Simulation summary

At the DFT (PBE) level, Ti2Ni2PtSi (P21/m, #11) shows a mean distance from Pt to its 9 nearest neighbours of 2.615 Å.